First-principles data

[r²SCAN+U] Ca3Fe2W2O12 (Pm): minimum W–O interatomic distance = 1.83 angstrom, minimum Fe–O interatomic distance = 1.99 angstrom, minimum Ca–O interatomic distance = 2.31 angstrom
[r²SCAN+rVV10] AgGaSnSe4 (I-4, no. 82): effective mass of electrons in the (001) plane = 0.17 m_e, electron mass parallel to the c-axis = 0.26 m_e